DFT results

Formula & Symmetry & Theory & Lattice constant a [Å] \\
\hline
MgTiPtPd & F$\bar{4}$3m & r2SCAN meta-GGA & 6.292 \\